{"compound": "zircon (ZrSiO4)", "system": "complex formed by the H interstitial and the H interstitial, charge -1, spin 1/2, about C1 symmetry, nucleus: H with 1 H at 0.74 Å and 1 Zr at 2.29 Å, part of the defect, 2.74 Å from the atom with the most spin", "method": "HSE", "remark": "this charge is never the stable one", "isotropic component of the ¹H hyperfine tensor [MHz]": 19.0, "axial component b of the ¹H hyperfine tensor (with A∥ = a + 2b) [MHz]": -3.68, "net spin within the atom's Voronoi cell [electrons]": 0.030, "atomic s spin population ρs (PAW sphere) [electrons]": 0.005}
{"compound": "Si dangling bond (backed by two Si and one Ge) with added Cl near the interface of SiO2 on Si0.5Ge0.5(001) strained to Si", "system": "0.8 Å deep in Si0.5Ge0.5, measured from interface 2", "method": "r²SCAN", "remark": "one site in one model; shallow levels aren't counted; a lower structure may be missing", "stable charge state for EF from EV to EC in Si0.5Ge0.5 [e]": 0.00}
{"compound": "reaction Ir(EtCp)(CO)2* → Ir(CO)2* + (EtCp)* on Ir(111) precovered with 5.6 NH per nm²", "system": "surface cell area 1.61 nm²", "method": "RPBE//rev-vdW-DF2", "remark": "the layer rearranges into a higher form than its reference, and a lower one may exist; an adsorbate's ring lies on the surface, and has nearly left its metal; the layer has a lower arrangement that the search missed; the barrier may be too high, as the path starts above the reactants' lowest state; the search may have missed a lower arrangement of the layer; no saddle, and the path may rise further", "barrier along the proposed path, relative to the adsorbed reactant [eV]": 0.61}
{"compound": "clean Rh(111)", "system": "intact adsorbed SiMe2Cl2, adsorbed at a surface density of 1.01 × 10¹⁴ per cm²", "method": "r²SCAN on r²SCAN+rVV10 geometries", "remark": "at best metastable, as a reacted form is lower", "Φ_(surface+adsorbate) [eV]": 3.62}
{"compound": "HfSiO4", "space_group": "I41/amd", "system": "B on Si's site next to B on Si's site, charge -1, spin 1/2, about C1 symmetry, nucleus: Hf with 8 O at 2.08 to 2.37 Å, 2.32 Å from the atom with the most spin", "method": "HSE", "remark": "this charge is never the stable one; the isotropic part lacks core polarization", "isotropic hyperfine coupling constant of ¹⁷⁷Hf [MHz]": -11.9, "¹⁷⁷Hf anisotropic hyperfine parameter b (A∥ = a + 2b) [MHz]": -0.53}
{"compound": "c-indium oxide", "system": "Se substituting for O, total magnetization (μB): 1 for q = +3, 0 for q = +2, metastable minimum for q = +3", "method": "HSE", "remark": "it has rearranged away from the named sites; one charge is never the lowest (negative U); the host also self-traps holes; such barriers missed their lab check, and real ones can be far lower", "classical barrier to hole trapping by the defect in charge state +2, from configuration-coordinate curves [eV]": 0.19, "Marcus barrier for hole capture in charge state +2 [eV]": 0.19}
{"compound": "a-InGaZnO4 (cooling rate 270 K/ps)", "system": "O atom (bonded to 3 In and 1 Zn; 2.54 Å from the defect) at an O vacancy holding one H (charge -1; as H on metal; the missing O was bonded to 1 In, 1 Ga and 2 Zn; nearest metals Ga at 1.7 Å, Zn at 1.9 Å, In at 2.1 Å, Zn at 2.2 Å and Zn at 3.4 Å)", "method": "r²SCAN", "remark": "such values missed their lab check; a learned potential made the glass; metals trap two of the electrons, and in HSE06 such forms are almost never as stable as charge +1", "nuclear quadrupole coupling constant C_Q of ¹⁷O [MHz]": -2.35, "quadrupole asymmetry parameter η": 0.34}
{"compound": "amorphous InGaO_x (In/Ga = 2/1)", "system": "In atom (neighbours O at 2.07, 2.09, 2.16, 2.23, 2.37 and 2.55 Å; nearest metal Ga at 3.20 Å; 3.06 Å from the defect) at interstitial H (charge +1; as a hydroxyl; nearest metals In at 2.5 Å, In at 2.5 Å, In at 2.8 Å, In at 3.0 Å and In at 3.1 Å)", "method": "LAK on r²SCAN geometries", "remark": "such values missed their lab check, which had only other elements; a learned potential made the glass; the sign means little, as η is near 1", "QCC C_Q for In-115 [MHz]": 297, "quadrupole asymmetry parameter η": 0.90}
{"compound": "germanium (Ge)", "system": "complex formed by a substitutional S atom and a substitutional Ga atom, at the measured lattice, charge +1, atom: S with 3 Ge at 2.48 to 2.49 Å and 1 Ga at 2.60 Å, part of the defect", "method": "r²SCAN", "QTAIM atomic charge of S in the ground state [e]": -0.80}
{"compound": "Al1 Mo3", "space_group": "Pm-3n, no. 223", "system": "free-standing [110] nanowire (d = 0.64 nm), wire stoichiometry Al4Mo11, 15 atoms in the 1D unit cell", "method": "PBEsol on rescaled r²SCAN geometries", "remark": "this method missed its lab check on elements' work functions", "work function [eV]": 3.75}
{"compound": "elementary step SiH2Cl2(ads) → SiHCl2(ads) + H(ads) on CH2CHCH2-precovered (2.9 nm⁻²) δ-Ni2Si(100) with Ni termination, indexed in the b < a < c setting", "system": "surface cell area 1.05 nm²", "method": "harmonic transition-state theory on RPBE//rev-vdW-DF2", "remark": "the layer rearranges into a higher form than its reference, and a lower one may exist", "log₁₀ of the forward rate constant kf (s⁻¹) at 200 °C": 11.8, "log₁₀ of the forward rate constant kf (s⁻¹) at 300 °C": 12.2, "log₁₀ of the forward rate constant kf (s⁻¹) at 400 °C": 12.4, "log10(k_rev/s⁻¹) at 300 °C, per site at unit coverages": 13.1, "log10(reaction probability per collision from the gas) at 300 °C, site blocking by the layer ignored": -4.7}
{"compound": "copper (Cu)", "space_group": "Fm-3m, no. 225", "system": "(111) cleavage through a layer of substitutional Mn on Cu sites, 1 Mn per 2 primitive in-plane unit cells (planar density 9.04 × 10¹⁴ cm⁻²), electrically neutral cell, fracture plane between layers initially 2.06 Å apart", "method": "r²SCAN", "remark": "not checked against measurements", "relaxed W_sep (total for the two surfaces) [J/m2]": 3.07}
{"compound": "Ni_Ti defect 0.4 Å beneath the Si/Ti-terminated (210) surface of TiSi", "system": "a > c > b", "method": "BEEF-vdW on rescaled rev-vdW-DF2 geometries", "remark": "the same calculation in rev-vdW-DF2 missed its lab check on pure metals", "substitutional formation energy referenced to ferromagnetic solid Ni and to solid Ti [eV]": 0.79, "segregation energy relative to the equivalent site 5.1 Å below the surface (negative if this site is favored) [eV]": -1.31}
{"compound": "O_i close to the Si(111)–SiO2 boundary", "system": "5.6 Å inside a-SiO2 from interface 2, Si coordination number 2 (q = 0) and 2 (q = -2)", "method": "r²SCAN", "remark": "one site in one model; one charge is only metastable; the defect moves or rebonds away from this site; the same calculation in HSE06 missed its lab check", "defect level (0/-1) above EV of silicon [eV]": -0.21}
{"compound": "trinickel aluminide (Ni3Al)", "space_group": "Pm-3m, no. 221", "system": "Br interstitial, in 1 bar HBr + 1 bar H2, provided no compound precipitates", "method": "PBEsol on rescaled r²SCAN geometries", "remark": "not checked against measurements; run without spin, though r2SCAN would give the crystal moments; the small cell strains the interstitial, raising its energy", "log10 of the equilibrium concentration of dissolved Br in atoms per host atom at 100 °C": -81.5, "log10 of the equilibrium concentration of dissolved Br in atoms per host atom at 400 °C": -47.6, "log10 of the equilibrium concentration of dissolved Br in atoms per host atom at 800 °C": -31.8}
{"compound": "adsorbed H atom on O-precovered Ru(10-15), O precoverage 3.0 × 10¹⁴ cm⁻²", "system": "surface cell area 1.35 nm²", "method": "RPBE//rev-vdW-DF2", "remark": "the same calculation in rev-vdW-DF2 missed its lab check on clean surfaces", "ΔE_form, H2(g) reference [eV]": -0.45, "adsorption energy relative to that on the clean surface (positive = destabilized) [eV]": 0.08}
{"compound": "hydroxylated wurtzite ZnO(0001), with 5.6 bridging OH per nm²", "system": "reaction O-H* + SnCl4 → O-SnCl3* + HCl (first ligand exchange), 1.08 nm² cell", "method": "r²SCAN+rVV10", "remark": "other bonds change too; the polar slab has an unscreened field", "ε_HOMO of the product slab relative to the vacuum level after removal of any volatile product [eV]": -6.17, "lowest unoccupied energy level of the product slab with respect to vacuum, without any gaseous by-product [eV]": -4.57, "Δμz per cell (z outward, surface after the step minus surface before, any gaseous product removed) [e Å]": -1.16}
{"compound": "the first transition state in the aqueous cleavage of the Si-N bond of Si(OH)3-NHSi(NH2)3 (a cluster model of silicon nitride) by water", "system": "3 further explicit waters, in pure water, associative path; at this point: Si-O forms and H transfer", "method": "ωB97M-V/SMD//B3LYP-D4", "bond order (Wiberg) of the Si–N linkage to the departing fragment": 0.73, "IAO atomic charge at the Si centre [e]": 1.82, "IAO charge on the leaving N [e]": -1.19, "Wiberg index for the partially formed Si-O bond": 0.42}
{"compound": "luzonite Ga3AlAs4", "space_group": "P-43m", "system": "Ba on Al's site, an ordered alloy", "method": "r²SCAN with HSE06 band edges", "remark": "such peaks were too low in GaN; this method missed its lab check on levels", "photoluminescence peak energy for radiative recombination of a conduction-band electron with the defect in charge state 0 [eV]": 0.58}
{"compound": "LaF3(0001)", "system": "ligand transfer F* + GaCl3 → Cl* + GaFCl2, which hands Cl to a top La atom (originally bonded to 9 F), 1.33 nm² cell", "method": "HSE06-D3(BJ)//r²SCAN+rVV10", "remark": "not checked against measurements", "initial-state adsorption energy E_ads (negative values indicate binding) [eV]": -1.82, "energy change of reaction, separated reactants to products after desorption [eV]": 0.13, "reaction energy with products still adsorbed, relative to the separated reactants [eV]": -0.96, "ΔE_des of the gaseous product [eV]": 1.08}
{"compound": "the reaction AlH(N(CH3)3)* → Al(N(CH3)3)* + H* on Al-terminated D023-ZrAl3(110)", "method": "rev-vdW-DF2", "remark": "this method puts whole depositions too far uphill", "ΔE of reaction with adsorbates at infinite separation [eV]": 0.05}
{"compound": "α-quartz silica", "system": "complex formed by N substituting for O and Ge substituting for Si, ground-state structure at each charge state q", "method": "DD-r²SCAN", "remark": "not checked against measurements", "lowest principal value of the force dipole tensor at defect charge q = -1, Fermi level at the top of the valence band (positive when it dilates the crystal) [eV]": -0.5, "intermediate principal value of the force dipole tensor (elastic dipole, positive for dilation of the crystal) in the -1 charge state, EF at the valence band top [eV]": 0.5, "maximum principal elastic dipole, charge -1, EF − E_VBM = 0 (positive for expansion) [eV]": 5.0}
{"compound": "amorphous InZnO_x (In/Zn = 5/1)", "system": "In atom (bonded to 4 O; to 5 O without the defect; 2.41 Å from the defect) at an O vacancy (charge +2; the missing O was bonded to 2 In and 2 Zn; nearest metals Zn at 2.3 Å, In at 2.4 Å, In at 2.4 Å, Zn at 2.7 Å and In at 3.8 Å)", "method": "LAK on r²SCAN geometries", "remark": "such values missed their lab check, which had only other elements; a learned potential made the glass", "QCC C_Q for In-115 [MHz]": 162}
{"compound": "the reaction AlH2(acac)* → AlH(acac)* + H* on Al/Cu-terminated η2-CuAl(001) (axes b < c < a)", "system": "acac: acetylacetonate", "method": "RPBE//rev-vdW-DF2", "remark": "this method puts whole depositions too far uphill", "ΔE of reaction with adsorbates at infinite separation [eV]": 0.01}
{"compound": "the gas-phase dissociative ionization e⁻ + TiPh(OMe)3 → Ti(OMe)3⁺ + Ph + 2 e⁻", "method": "r²SCAN-D4//ωB97X-D3(BJ)", "remark": "not checked against measurements", "thermodynamic threshold (T = 0 K) [eV]": 9.26}
{"compound": "Ni-site W at the (101) twin boundary in NiSi (MnP structure type)", "system": "1 solute atom per 1.01 nm²", "method": "GGA-PBEsol", "remark": "not checked against measurements", "E_seg,min (from a substitutional site in bulk NiSi, negative if bound) [eV]": -0.29}
{"compound": "P vacancy near the HfO2/In-terminated InP(001) interface", "system": "2.0 Å into the InP from interface 2, the lower cation-terminated (001) face of InP against HfO2, at a site bonded to 4 In", "method": "HSE", "remark": "one site in one model", "net spin magnetic moment in charge state 0 [Bohr magnetons]": 1, "minimum indium–indium separation across the vacancy in the 0 charge state [Å]": 3.17, "largest local magnetic moment by Hirshfeld analysis, on In, charge state 0 [Bohr magnetons]": 0.37}
{"compound": "amorphous Ga-Zn oxide (Ga:Zn = 1:5)", "system": "Zn atom (bonded to 4 O; to 5 O without the defect; 2.00 Å from the defect) at an O vacancy with one H 2.3 Å away (charge -1; as H on metal; the missing O was bonded to 1 Ga and 3 Zn; the metals nearest to the vacant site are Zn at 1.3 Å, Ga at 1.5 Å, Zn at 2.0 Å, Zn at 2.4 Å and Zn at 3.5 Å)", "method": "HSE06 on r²SCAN geometries", "remark": "such values missed their lab check; a learned potential made the glass; metals trap two of the electrons, and in HSE06 such forms are almost never as stable as charge +1", "nuclear quadrupole coupling constant C_Q of ⁶⁷Zn [MHz]": -37.6}
{"compound": "amorphous indium gallium zinc oxide with an atomic ratio of In:Ga:Zn = 3:1:1", "system": "O atom (of those within 4 Å) whose 1s level changes most at an O vacancy holding one H (charge +1)", "method": "r²SCAN ΔSCF", "remark": "not checked against measurements; a learned potential made the glass; some sites include a lasting rearrangement of the glass", "1σ spread of the O 1s core-level binding-energy shift over 24 sites [eV]": 0.45}
{"compound": "Si on Ga's site with added H near the interface of Al2O3 on GaN(0001)", "system": "3.5 Å into the GaN from interface 1, the Ga face, (0001), of GaN against Al2O3", "method": "TASK", "remark": "one site in one model; a metastable level in HSE06; the passivant doesn't stay bonded at the defect; the same calculation in HSE06 missed its lab check", "E(+1/0) − EV, with EV of GaN [eV]": 0.69}
{"compound": "amorphous indium gallium zinc oxide with an atomic ratio of In:Ga:Zn = 4:1:1", "system": "O atom (neighbours In at 2.10 Å (which has 4 O), In at 2.11 Å (5 O), In at 2.11 Å (5 O); 2.68 Å from the defect) at an O vacancy holding one H (charge -1; as H on metal; the missing O was bonded to 4 In; nearest metals In at 1.8 Å, In at 2.1 Å, In at 2.5 Å, In at 2.5 Å and Ga at 3.4 Å)", "method": "r²SCAN", "remark": "not checked against measurements; a learned potential made the glass; it may ionize in a larger cell; metals trap two of the electrons, and in HSE06 such forms are almost never as stable as charge +1; without the cell's charged background, about 0.2 eV higher per unit of positive charge; with the core hole its sign may differ", "initial-state ΔBE(O 1s) vs. the O mean in the defect-free film [eV]": -0.29, "initial-state O 1s core-level shift (CLS) from the same atom's binding energy in the pristine structure [eV]": 0.40}
{"compound": "amorphous indium gallium zinc oxide with an atomic ratio of In:Ga:Zn = 3:2:1", "system": "O atom (neighbours Ga at 1.83 Å (which has 4 O), Zn at 2.07 Å (5 O), In at 2.20 Å (6 O), Ga at 2.32 Å (5 O); 2.97 Å from the defect) at interstitial H (charge -1; as H on metal; nearest metals Ga at 1.6 Å, Ga at 2.9 Å, In at 3.0 Å, Zn at 3.5 Å and Ga at 3.5 Å)", "method": "HSE06 ΔSCF on r²SCAN geometries", "remark": "not checked against measurements; a learned potential made the glass; usually not the lowest form at this charge; without the cell's charged background, about 0.2 eV higher per unit of positive charge", "ΔBE(O 1s) relative to the O mean in the defect-free film [eV]": -0.19}